{"formula": "H_i in a-InGaZnO4 (quench rate 270 K/ps)", "case": "168-atom model no. 8", "xc": "HISS + transition-state theory with r2SCAN prefactors", "remark": "a learned potential made the glass; the activation energy is too high, to judge by measurements; the highest saddle's energy is only estimated", "log D (base 10, D in cm²/s) at 100 °C with EF pinned at the CBM and trapping in the -1 charge state": -17.7, "log D (base 10, D in cm²/s) at 200 °C with EF pinned at the CBM and trapping in the -1 charge state": -14.1, "log D (base 10, D in cm²/s) at 300 °C with EF pinned at the CBM and trapping in the -1 charge state": -11.8, "log D (base 10, D in cm²/s) at 400 °C with EF pinned at the CBM and trapping in the -1 charge state": -10.3}